| Formula | System | Method | Remark | Mean energy of the Sc d level in the conduction band (above the valence band edge) [eV] | Bottom of the Sc d level in the conduction band (above the valence band edge) [eV] | Top of the Sc d level in the conduction band (above the valence band edge) [eV] | Filling of the Sc d level in the conduction band [%] | Share on Sc of the Sc d level in the conduction band [%] |
|---|---|---|---|---|---|---|---|---|
| Ga-site-doped GaN (P63mc, [Sc]/([Sc]+[Ga]) = 6.25%, N_Sc = 2.7×10²¹ cm⁻³) | non-SOC calculation, ordered array of neutral impurities, host at its undoped r2SCAN lattice constants | HSE06 on r2SCAN geometries | not checked against measurements | 6.18 | 5.47 | 7.16 | 0.0 | 49 |